Formula; Space group; Case; Theory; Total magnetic moment per atom [Bohr magnetons per atom]
VAl3O6; R3; -2% biaxial strain in the (0001) plane; PBE; 0.20